monoclinic HfO2 (P21/c), Nb on Hf's site next to interstitial F, charge +1, spin 1/2, about C1 symmetry, nucleus: Nb with 7 O at 1.90 to 2.28 Å, part of the defect, 3.88 Å from the atom with the most spin by PBEsol on HSE06 geometries (remark: not checked against measurements) -> ⁹³Nb quadrupole coupling constant e²Qq/h -72.0 MHz